Simulation summary

[PET-OMAD-S (machine-learned potential)] AlN(10-10) slab, 5.4 Å thick film: surface energy = 2.12 J/m^2
[PBEsol] rutile VO2 (P42/mnm), (001) surface, 4.2 Å film: surface energy = 1.65 J/m^2
[PBE] AgAl (P-6m2), (11-20) surface, 7.3 Å film (remark: doubtful: it includes the strain energy of another functional's geometry): surface energy = 0.80 J/m^2
[revTPSS] CuPt-type InGaAs2(11-20) slab, 8.3 Å thick film (remark: doubtful: it includes the strain energy of another functional's geometry): surface energy = 0.46 J/m^2
[MACE-MPA-0 (machine-learned potential)] PdCu3As2(001) slab (P-4m2, no. 115), 11.8 Å thick film: surface energy = 0.47 J/m^2
[SevenNet-0 (machine-learned potential)] PtNiGe2(010) slab (P2_1/m, no. 11), 5.4 Å thick film: surface energy = 1.00 J/m^2
[PBEsol+D3] Al2NP(100) slab (P-4m2, no. 115), 5.3 Å thick film (remark: doubtful: it includes the strain energy of another functional's geometry): surface energy = 1.59 J/m^2
[PBEsol] Li4AlTaO6(010) slab (Amm2, no. 38), 10.3 Å thick film: surface energy = 0.51 J/m^2